Simulation summary

rhombohedral lanthanum chromite, Pb-on-La substitution (Pb_La), 1 in 8
functional: DFT-r2SCAN
remark: doubtful
total spin magnetic moment of the cell: 0.000 μB
max. atomic spin moment ms: 2.667 μB

Ba4GaTaO8 in Cmmm, As-on-O substitution (As_O) (next to 1 Ga and 1 Ta), 1 in 24
functional: DFT-r2SCAN
total spin magnetic moment of the cell: 1 μB
max. atomic spin moment ms: 0.360 μB

3C-silicon carbide, Au-on-Si substitution (Au_Si), 1 in 27
functional: DFT-PBEsol
remark: doubtful
total spin magnetic moment of the cell: 0.177 μB
max. atomic spin moment ms: 0.022 μB

IGZO in R3m, Cr-on-In substitution (Cr_In), 1 in 4
functional: DFT-r2SCAN
total spin magnetic moment of the cell: 3 μB
max. atomic spin moment ms: 2.653 μB